Calculated properties

ωB97X-D3(BJ) gives the reactant complex of the gas-phase ligand exchange Ta(N(CH3)2)5 + AlH(CH3)2 → TaH(N(CH3)2)4 + Al(N(CH3)2)(CH3)2 (spin singlet) an Al-N bond distance (bond that forms during the reaction) of 1.93 Å and a Mayer bond order (MBO) of the Al–N bond created during the reaction of 0.63.

rev-vdW-DF2 on r²SCAN+rVV10 geometries gives the reaction Si-Si + HCl → Si-Cl + H-Si of one molecule with one Si-Si bond in Si-rich hydrogenated amorphous silicon nitride (a-SiN:H, 13 at.% H, Si52N56H16 supercell) (one 2.43 Å target bond screened for a low TS, attacked Si coordinated by 3 N and 1 Si, leaving Si coordinated by 1 H, 2 N and 1 Si at 106°, 110° and 117° to the bond) (remark: not checked against measurements; the glass is a bond-switching model) a relative energy ΔE of the reactant complex (free gas + empty glass = 0) of -0.43 eV.

PBE0-D3(BJ)/SMD//B3LYP-D4 gives the aqueous cleavage of the Si-C bond of Si(OSiH3)2(OH)-CH3 (a cluster model of a low-k organosilicate) by water (helped by NH3) (3 further explicit waters, etchant at 1 mol/L, associative path) (remark: this method missed its lab check) a Gibbs free energy of the reactant complex relative to the separated reactants at 25 °C of 12.9 kJ mol⁻¹, a G_rel of the Si–O bond-forming, H-transfer transition state TS1 (25 °C, zero at separated reactants) of 68.1 kJ mol⁻¹, a free energy of the adduct intermediate relative to the isolated reactants at 25 °C of 60.0 kJ mol⁻¹, a ΔG of TS2 vs. separated reactants (Si–C cleavage + H transfer, 25 °C) of 159.2 kJ mol⁻¹ and a product-complex free energy at 25 °C, referenced to the free reactants of -72.1 kJ mol⁻¹.

rev-vdW-DF2 gives SiH3Cl adsorbed on the Br-precovered (6.4 nm⁻²), Si-terminated (112) surface of tetragonal WSi2 (in-plane cell area 1.24 nm²) (remark: the surface itself rearranges; the layer has a lower arrangement that the search missed) a maximum Si–H bond distance in the adsorbate of 1.49 Å and an intramolecular Si–Cl bond length of the adsorbed species of 2.08 Å.

DD-RSH-CAM gives a rhenium dopant on a lead site in tetragonal TiPbO3 (remark: spin-orbit coupling matters here, and is left out; less sure for a partly filled d or f shell) a (2+/4+) thermodynamic transition level above the valence band edge of 1.86 eV, a (2+/4+) thermodynamic transition level below the conduction band edge of 2.00 eV, a (3-/2-) thermodynamic transition level above the valence band edge of 3.43 eV and a (3-/2-) thermodynamic transition level below the conduction band edge of 0.43 eV.

DFT-r2SCAN predicts that Mo at the coincidence interface of Rh(111) with N-terminated wurtzite AlN(000-1) (one solute atom per 0.75 nm², matched at 4:3 surface cells, rotated by 30°, AlN strained by -0.1% and -0.1%) (remark: not checked against measurements; an idealized interface, with no sites tried inside the AlN; includes a transfer of charge that parted faces wouldn't have) has a solute segregation energy to the free AlN fracture surface relative to a substitutional site in bulk Rh (negative if bound) of -0.58 eV.

r²SCAN+rVV10 gives a Si atom (in C4H13N2Si; bonded to H and 2 N, and to O of the surface) of the adsorbed product of the step O-H* + SiH(NMe2)3 → O-SiH(NMe2)2* + HNMe2 on OH-terminated α-Al2O3(0001) with terminal and bridging OH densities of 5.1 and 5.1 nm⁻², respectively (surface concentration Γ = 0.73 nm⁻²) (remark: the product may have lower forms) a bonded Si–H distance of 1.49 Å, a min. Si-N bond distance of 1.70 Å, a longest Si–N bond of 1.78 Å, a Si–O(surf) bond length of 1.60 Å and a perpendicular height above the outermost heavy atom of the adsorbate-free substrate of 1.0 Å.

r²SCAN+rVV10 + harmonic transition-state theory on rescaled r²SCAN geometries and vibrations gives diffusion of interstitial iodine in hexagonal TaN (space group P-6m2) (I sitting on an N site, N displaced, lowest-diffusivity direction, parallel to [001]) (remark: not checked against measurements; the small cell strains the interstitial, raising its energy; the small cell strains the saddle, raising its energy; one saddle of the network is mostly a move of host atoms, with an assumed prefactor; a lower path may have been missed; most of the impurity would be trapped at vacancies, so a measured diffusivity would be lower) a log10 of the diffusion coefficient in m²/s at 100 °C of -104.9, a log10 of the diffusion coefficient in m²/s at 400 °C of -61.3, a log10 of the diffusion coefficient in m²/s at 800 °C of -41.1, a diffusion Ea (local Arrhenius slope, 400 °C) of 7.25 eV and a log10 of the diffusion pre-exponential factor D0 (m²/s) at 400 °C of -7.1.

DFT-r2SCAN predicts that cleavage along the (111) plane of cubic NbC (space group Fm-3m) (interlayer spacing 1.29 Å at the cut, C termination on one face and Nb on the other) (remark: not checked against measurements; r2SCAN probably overstates the clean faces' magnetism) has a rigid decohesion energy (sum over both surfaces, no relaxation) of 9.85 J/m^2, an ideal cleavage strength (rigid separation) of 65.5 GPa, a displacement jump at peak traction of 0.68 Å and a rigid W_sep per broken bond of 1.78 eV.

transition-state theory on r²SCAN+rVV10 predicts that a single Sb adatom on 1L-WSe2 (remark: this method missed its lab check on barriers; only a scale, as the barrier is under 3 kT) has a single-path hopping rate in the most favorable direction at 25 °C of 2.7e+11 s⁻¹, a single-path hopping rate in the most favorable direction at 100 °C of 2.9e+11 s⁻¹, a single-path hopping rate in the most favorable direction at 250 °C of 3.2e+11 s⁻¹ and a single-path hopping rate in the most favorable direction at 400 °C of 3.4e+11 s⁻¹.

ωB97M-V/SMD//B3LYP-D4 gives the oxidation of the Si–C bond in low-k OSG (modeled as a Si(OH)F2-CH3 cluster) by H2SO5 in water (microsolvated by 3 additional waters, 1 M etchant with its components preassociated, oxidation via a stepwise route) (remark: this method missed its lab check) an electronic energy of the reactant complex relative to the isolated reactants of -33.8 kJ mol⁻¹, an electronic energy of the first transition state (Si–O bond formation with 2 hydrogen transfers) with respect to the isolated reactants of 21.0 kJ mol⁻¹, an electronic energy of the intermediate adduct with respect to the isolated reactants of 10.3 kJ mol⁻¹ and an electronic energy of the product complex relative to the isolated reactants of -381.1 kJ mol⁻¹.

DFT-HSE06 predicts that the complex formed by boron on the nitrogen site and boron on the nitrogen site in h-BN (at the measured lattice, charge -1, spin 1/2, about Cs symmetry, nucleus: N with 3 B at 1.46 to 1.51 Å, 2.74 Å from the atom with the most spin, mean of 2 alike) has an isotropic part of the nitrogen-14 hyperfine tensor of 0.60 MHz, an axial part b of the ¹⁴N hyperfine interaction (A∥ = a_iso + 2b) of 0.56 MHz, a quadrupolar coupling constant CQ for nitrogen-14 of -0.29 MHz, a ηQ of 0.53, a spin density integrated over the atom's Voronoi cell of 0.010 electrons and an integrated p spin density inside the atomic PAW sphere of 0.004 electrons.

r²SCAN ΔSCF on r²SCAN+rVV10 geometries gives a surface Ru atom (bonded to 9 Ru, and to Hf of the adsorbate; 0.1 Å below the adsorbate-free surface's top heavy atom) beside intact adsorbed Hf(OEt)4 on clean Ru(0001) (surface concentration Γ = 0.63 nm⁻²) (remark: its lab check passed, but had no case like this) a Ru 3d5/2 binding energy (referenced to the Fermi level, calibrated to one measured line) of 279.48 eV, a ΔBE(Ru 3d5/2) vs. the substrate peak of -0.51 eV, a Ru 3d5/2 initial-state shift vs. the substrate line of -0.56 eV and a Ru 3d5/2 XPS shift due to final-state effects, measured from the substrate's own peak of 0.05 eV.

transition-state theory on HSE06-D3(BJ)//r²SCAN+rVV10 with a CCSD(T) cluster correction predicts that the etch step (*Ge)SiH2F + HF(g) + H2O(g) → *GeH + H2O(g) + SiH2F2(g) (HF breaking the last Si-Ge back bond, with H2O as the proton's relay) on Ge(111), with one H on each top Ge atom (1.25 nm² cell) (remark: r2SCAN+rVV10 missed its lab check on barriers) has a base-10 logarithm of the first-order rate constant in s⁻¹ for reaction of the adsorbed reactant at 25 °C of -4.4, a base-10 logarithm of the first-order rate constant in s⁻¹ for reaction of the adsorbed reactant at 250 °C of 1.7 and a base-10 logarithm of the first-order rate constant in s⁻¹ for reaction of the adsorbed reactant at 600 °C of 4.9.

rev-vdW-DF2 gives Al-terminated NiAl(100) slab with adsorbed cyclo[C(CHCH)CCCHCH] a smallest bond length between C of the adsorbate and Al of the surface of 2.02 Å and a r_max(C–C), adsorbate-internal bonds of 1.50 Å.

r²SCAN+rVV10 gives the reaction O-H* + GaMe3 → O-GaMe2* + CH4 (first ligand exchange) on hydroxylated m-HfO2(-111) surface with 2.3 nm⁻² terminal and 2.3 nm⁻² bridging OH (in-plane supercell area of 1.31 nm²) a highest occupied level of the slab relative to the vacuum level before the reaction of -7.02 eV and a vacuum-aligned lowest empty level of the slab before the surface reaction of -2.18 eV.

DFT-r2SCAN predicts that a Si vacancy near the 4H-SiC/nitrided SiO2 interface, polar faces (3.2 Å into the 4H-SiC from interface 1, the Si face, (0001), of 4H-SiC against nitrided SiO2, at a site bonded to 4 C) (remark: one site in one model; a metastable level in HSE06; the defect moves or rebonds away from this site; its rebonding leaves an atom further out short of a bond; the same calculation in HSE06 missed its lab check) has a (+1/-1) charge transition level above the VBM of 4H-SiC of 1.33 eV.

RPBE//rev-vdW-DF2 gives the fragmentation of surface-bound SiH3CH3 into CH3 and SiH3 adsorbates on Si-terminated Mo3Si(110) after preadsorption of 5.9 × 10¹⁴ I atoms/cm² (in-plane cell area 1.35 nm²) (remark: not checked against measurements; an adsorbed state may be short-lived) a reaction energy with each species adsorbed separately of 2.24 eV.

DFT-PBEsol predicts that the gold interstitial in MgO (at the global minimum of its migration energy profile) (remark: not checked against measurements) has a lowest principal value of the elastic dipole tensor for q = +1, EF = E_VBM (positive = expansive) of 24.7 eV, an intermediate principal value of the elastic dipole tensor (positive = expansive) for charge state +1, Fermi level at the VBM of 36.1 eV and a maximum principal elastic dipole, charge +1, EF − E_VBM = 0 (positive for expansion) of 43.1 eV.

rev-vdW-DF2 predicts that a 4-atom Nb cluster on bare wurtzite ZnO(10-10) (unreacted with the surface) (remark: the same calculation in r2SCAN+rVV10 missed its lab check; rests on an intact structure that is metastable against reacting with the surface; the flat form isn't level) has a heaped or upright minus flat-lying energy difference of 0.55 eV.

ωB97M-V//ωB97X-D3(BJ) predicts that gaseous Mo(NH2NH)I3 (remark: the singlet is spin-contaminated, so the true gap may be twice this) has a S–T gap (E_singlet − E_triplet) of 32.7 kJ mol⁻¹.

rev-vdW-DF2 gives the band of the Si-O stretch of O bonded to Hf and Si (mixed with the Hf-O stretch of O bonded to Hf and Si; one mode per cell) at the reacting site after the step O-HfCl3* + H2S → O-HfCl2(SH)* + HCl (earlier: HfCl4 binds at O-H and loses Cl as HCl) on α-cristobalite SiO2(101) with 4.9 single silanols per nm² (1.6 nm² cell) (remark: the product may have lower forms) an average length of the bonds undergoing the stretching vibration of 1.629 Å.

HSE06 on r²SCAN geometries gives an O atom (bonded to 3 In; 2.03 Å from the defect) at interstitial H (charge -1; as a hydroxyl; nearest metals In at 2.5 Å, In at 2.5 Å, In at 2.6 Å, In at 2.9 Å and In at 2.9 Å) in amorphous indium-zinc oxide (5:1 In:Zn) (remark: such values missed their lab check; a learned potential made the glass; the structure isn't a minimum in HSE06; it may ionize in a larger cell; metals trap two of the electrons, and in HSE06 such forms are almost never as stable as charge +1; includes a lasting rearrangement of the glass) a ¹⁷O NMR quadrupolar coupling parameter C_Q of 5.53 MHz.

LAK on r²SCAN geometries gives an O atom (bonded to 1 Ga and 2 Zn; 3.96 Å from the defect) at interstitial H (charge -1; as a hydroxyl; nearest metals In at 2.5 Å, Zn at 2.7 Å, Zn at 2.7 Å, In at 3.6 Å and Ga at 3.6 Å) in underdense amorphous InGaZnO4 of density 4.75 g/cm³ (remark: such values missed their lab check; a learned potential made the glass; metals trap two of the electrons, and in HSE06 such forms are almost never as stable as charge +1) a ¹⁷O NMR quadrupolar coupling parameter C_Q of 4.23 MHz.

r²SCAN on HSE06 geometries predicts that the complex formed by a boron dopant on an aluminum site and a native nitrogen interstitial in AlN (charge +1, spin 1, about Cs symmetry, nucleus: N with 1 B at 1.61 Å and 3 Al at 1.90 to 1.96 Å, 2.45 Å from the atom with the most spin, mean of 2 alike) (remark: the ground state is unsure) has a quadrupolar coupling constant CQ for nitrogen-14 of 1.42 MHz and a spin density integrated over the atom's Voronoi cell of 0.045 electrons.

LAK on r²SCAN geometries gives an In atom (bonded to 5 O; 2.93 Å from the defect) at an O vacancy (charge +2; the missing O was bonded to 1 In and 2 Ga; nearest metals Ga at 2.1 Å, Ga at 2.2 Å, In at 2.9 Å, In at 3.3 Å and Ga at 3.4 Å) in amorphous indium-gallium oxide (1:2 In:Ga) (remark: such values missed their lab check, which had only other elements; a learned potential made the glass) a C_Q(¹¹⁵In) of -484 MHz.

r²SCAN ΔSCF on r²SCAN+rVV10 geometries gives a Cl atom (bonded to 3 W of the surface; one of 2 alike) of reacted SOCl2 (split into S (on W), O (on W) and 2 × Cl (on W)) on clean W(110) (surface concentration Γ = 0.88 nm⁻²) (remark: its lab check passed, but had no case like this; other products may be lower) a Cl 2p3/2 binding energy (referenced to the Fermi level, calibrated to one measured line) of 199.59 eV.

RPBE//rev-vdW-DF2 gives SiH3N(CH3)2 on Ni/Si-terminated NiSi(111) in the presence of preadsorbed CO (8.6 × 10¹⁴ cm⁻²) (in-plane cell area 1.16 nm²) (remark: the same calculation in rev-vdW-DF2 missed its lab check on clean surfaces; the surface itself rearranges) a surface binding energy of the adsorbate, Eb (negative if bound) of 0.37 eV.

rev-vdW-DF2 predicts that solid Pb(C4H10NS)2 (C4H10NS has SMILES CN(C)CC[S-]) (molecular crystal, space group P212121, 4 formula units per primitive cell, an ordered model of a disordered crystal) has an average Pb-S bond distance of 2.691 Å, a shortest non-bonded S...H distance between molecules of 2.78 Å, a shortest H···H contact between neighboring molecules of 2.17 Å, a shortest non-bonded C...H distance between molecules of 2.82 Å and a shortest non-bonded Pb...S distance between molecules of 3.89 Å.

B3LYP-D4/C-PCM predicts that the first transition state in the aqueous cleavage of the Si-O bond of Si(OH)3-OH by H3PO4 (no further explicit waters, etchant at 1 mol/L, associative path; at this point: Si-O forms and H transfer) has a Si–O distance to the leaving group of 1.691 Å, an imaginary frequency (absolute value) of 382 cm-1, a forming Si–O bond distance of 1.953 Å and an angle between the incoming and leaving groups at the reaction center of 172 deg.

ωB97X-D3(BJ) gives the reactant complex (RC) of the protolysis SiCl(OH)3(g) + H2O(g) → Si(OH)4(g) + HCl(g) (spin singlet) a S − S(separated reactants) at 298 K and 1 bar of -129.4 J/(mol K) and a Hirshfeld charge of the first reactant fragment of -0.06 e.

r²SCAN+rVV10 gives HfO2:Y (Pca2₁, Y on 12.5% of cation sites, 3.12% of O sites vacant for charge balance), dopants filling adjacent (010) cation planes in turn (lowest unconstrained ferroelectric switching pathway identified for 32 f.u., Hf28Y4O62 supercell, zero external stress) a V‡ per cation site of 33.92 Å^3 and a theoretical band-gap energy (at the transition state) of 4.44 eV.